Computed values

| Compound | Symmetry | Functional | Spin polarisation of the current, negative for the minority spin [%] | Lowest plasma frequency of any direction [eV] | Highest plasma frequency of any direction [eV] | Resistivity times mean free path [10⁻¹⁶ Ω m²] | Resistivity times mean free path, along the best axis [10⁻¹⁶ Ω m²] | Resistivity times mean free path, along the worst axis [10⁻¹⁶ Ω m²] |
|---|---|---|---|---|---|---|---|---|
| Mn3Co4Si | No. 139 | r2SCAN | 100 | 2.78 | 2.94 | 17.9 | 16.8 | 20.6 |
| Ta4Co8Ga3Al | Pm-3m | r2SCAN | 100 | 3.20 | 3.20 | 25.6 | 25.6 | 25.6 |
| Fe3Co4Al | Im-3m | r2SCAN | 93 | 5.30 | 5.30 | 15.4 | 15.4 | 15.4 |
| TiTaAl2 | No. 123 | r2SCAN | 0.00 | 5.53 | 5.72 | 9.8 | 9.1 | 10.2 |
| ReRh | No. 57 | r2SCAN | 0.00 | 4.48 | 5.18 | 10.4 | 9.0 | 11.4 |
| W2Co3Si | P63/mmc | r2SCAN | 17 | 2.66 | 3.32 | 13.9 | 11.3 | 15.8 |
| Fe4GaAl5 | No. 47 | r2SCAN | 0.00 | 1.75 | 2.75 | 29.3 | 20.2 | 49.6 |
| C15 LaAl2 | - | r2SCAN | 0.00 | 3.83 | 3.83 | 16.2 | 16.2 | 16.2 |
| C15 LuCo2 | - | r2SCAN | 43 | 3.47 | 3.47 | 13.2 | 13.2 | 13.2 |
| MnFe5Co6 | No. 71 | r2SCAN | 89 | 5.55 | 5.80 | 14.3 | 14.0 | 14.7 |
| ZrTiNi2 | No. 38 | r2SCAN | 0.00 | 2.96 | 3.78 | 16.6 | 12.6 | 19.7 |
| Ta3Co6Ga2Al | No. 71 | r2SCAN | 100 | 2.93 | 3.15 | 27.1 | 26.1 | 29.4 |
| Co6AlGe | No. 123 | r2SCAN | 91 | 5.65 | 6.01 | 11.4 | 11.2 | 11.9 |
| L12 CeAl3 | - | r2SCAN | 0.00 | 4.37 | 4.37 | 13.2 | 13.2 | 13.2 |
| L10 CoPt | P4/mmm | r2SCAN | 37 | 6.38 | 7.26 | 7.3 | 6.7 | 9.1 |
| ScNi5 | F-43m | r2SCAN | 15 | 3.24 | 3.24 | 12.9 | 12.9 | 12.9 |